Simulation summary

PdNi5GeSi5 (space group Pmm2) / GGA-PBEsol / V/N 12.0 Å³/atom
orthorhombic B2 Ga1 N2 P1 (space group Amm2, #38) / r2SCAN+rVV10 / V/N 13.1 Å³/atom
trigonal ordered HgS0.5Se0.5 (space group P3m1, #156), +1.5% uniaxial strain along [0001] / rev-vdW-DF2 / V/N 28.7 Å³/atom
trigonal N3 Sc2 Y1 (space group P-3m1, #164) / MACE-MPA-0 (machine-learned potential) / V/N 12.6 Å³/atom
tetragonal Ge2 W1 Zr1 (space group P4/mmm, #123), at 5 GPa / MACE-MPA-0 (machine-learned potential) / V/N 16.8 Å³/atom
monoclinic Ni1 Pt1 Si2 (space group Pm, #6) / r²SCAN / V/N 13.5 Å³/atom
tetragonal Al8 Co1 Y2 (space group P4/mmm, #123) / GGA-PBE / V/N 18.1 Å³/atom
orthorhombic Si4 Ta2 Ti1 V1 (space group Pmm2, #25) / r²SCAN / V/N 14.9 Å³/atom
PdPtTe2 (space group P-3m1), at 4 GPa / GGA-PBEsol / V/N 20.8 Å³/atom
rhombohedral Al1 Ga1 In2 O6 (space group R3, #146), +1% uniaxial strain along [0001] / SevenNet-l3i5 (machine-learned potential) / V/N 11.1 Å³/atom
trigonal Nb1 Se4 W1 (space group P-3m1, #164), -2.4% biaxial strain in the (0001) plane / GFN1-xTB (tight binding) / V/N 17.6 Å³/atom
Sc2AlP3 (space group P-6m2), at 5 GPa / r²SCAN / V/N 17.5 Å³/atom